Simulation summary

CaIrGa3 (I4mm); r²SCAN; calculated band gap with spin-orbit coupling 0.00 eV
monoclinic Y2PtZn2 (C2/m); r²SCAN; mean Bader charge (Y) 1.64 e; mean Bader charge (Pt) -1.88 e; mean Bader charge (Zn) -0.70 e
cubic CaSn7 (Fm-3m); r²SCAN; mean Bader basin volume (Ca) 14.6 Å³; mean Bader basin volume (Sn) 28.8 Å³
orthorhombic BaSrHgAs2 (Cmc2_1); r2SCAN+rVV10 shifted to the HSE06 gap; refractive index at 589 nm (along a) 4.06; refractive index at 589 nm (along b) 3.70; refractive index at 589 nm (along c) 3.71